Compound, Case, Method, Remark, Quadrupole coupling C_Q of ⁶⁷Zn [MHz]
amorphous InGaZnO4 (cooled at 3 K/ps), "Zn atom (bonded to 4 O at 1.93 to 2.00 Å), defect-free, quenched sample 4", r2SCAN with semicore states, such values missed their lab check; a learned potential made the glass, -20.5